First-principles data

Within HSE12s, the (001) surface of LiScF4 [I41/a] (10.0 Å film) is found to have a calculated smallest direct gap of 9.195 eV.
SrCa7N4H4 [R3m] was studied in r²SCAN, where its bulk modulus equals 57 GPa.
Br substituting for I (BrI) (site 2 of 2) in GaI3Na2 [Immm] (1-in-27 replacement) was studied in HSE, where its calculated widest gap near the Fermi level equals 3.276 eV and its calculated gap between filled and empty levels equals 3.276 eV.
Within r2SCAN+rVV10, B2O6PbRa [R-3] is found to have a calculated widest gap near the Fermi level of 2.398 eV and a calculated gap between filled and empty levels of 2.398 eV.